First-principles data

[DFT (r2SCAN)] intermetallic RuPt (space group P4/mmm), +1.12% shear strain between [001] and [100] (remark: without LO-TO splitting): maximum zone-center phonon frequency (no LO-TO splitting) = 206 cm^-1
[SevenNet-0+D3(BJ) (machine-learned potential)] TiP2O6F2 (space group P-3), at 1.5 GPa (remark: doubtful): volume per atom = 12.2 Å³ per atom
[DFT (LDA)] intermetallic TiW2Re4 (space group I4mm): DOS near EF (about ±0.2 eV) = 0.822 states/eV per atom
[hybrid DFT (HSE06)] hafnium nickel arsenide HfNi2As2 (space group I4/mmm) (remark: doubtful: it includes the strain energy of another functional's geometry): enthalpy of formation = -0.52 eV atom⁻¹
[PBEsol+DMFT] intermetallic Co7Al (space group Fm-3m): long-time d-shell moment in the paramagnet (maximum over sites) = 0.717 Bohr magnetons, maximum equal-time d-shell moment = 1.638 Bohr magnetons, mass enhancement m*/m = 2.062
[DFT-PBEsol] intermetallic Ag4In3 (space group I4mm) (remark: doubtful): DOS near EF (about ±0.2 eV) = 0.347 states/eV per atom
[DFT-PBEsol] In2B3N5 (space group I-4m2): conduction-band effective mass = 0.18 mₑ
[DFT-PBEsol] mercury cobalt sulfide HgCoS2 (space group P63/mmc): enthalpy of formation = -0.34 eV atom⁻¹
[PET-OMat-S (machine-learned potential)] intermetallic Co4CdIn3 (space group P4/mmm): bulk elastic modulus = 119 GPa
[DFT (r2SCAN)] intermetallic La2Cu2PbSn (space group P-6m2), +1.6% biaxial strain in the (0001) plane: relative change in the (0001) interplanar spacing = -1.598 %
[hybrid DFT (HSE06)] intermetallic La2Pt8NiPd (space group P6/mmm), -1% biaxial strain in the (10-10) plane: calculated VBM–CBM gap = 0.00 eV
[PET-MAD-S 1.6 (machine-learned potential)] yttrium scandium aluminum nitride YSc2Al3N6 (space group Cm): volume per atom = 10.6 Å³ per atom